DFT results

## Ga5P3Sb2 (Imm2)
rVV10 results
computed gap between filled and empty levels: 0.038 eV